Calculated properties

[r2SCAN+rVV10] CO2 adsorbed on bare In0.5Ga0.5As(110), coverage 0.69 per nm², intact (remark: the alloy is an ordered stand-in): closest nonbonded contact between adsorbate O and surface In = 2.81 Å, largest C-O bond length change upon adsorption = 0.006 Å